Task: estimate the PBEsol on r2SCAN geometries result for Pt substituting for Hf in amorphous Hf$_{41}$Si$_{11}$N$_{48}$ (mean over sites) (remark: not checked against measurements; a learned potential made the glass; some hops don't start from their lowest state; some hops end in hardly any well; sites were chosen for an easy hop of the host's atom).
Answer: vacancy exchange barrier with a neighboring Hf vacancy 1.16 eV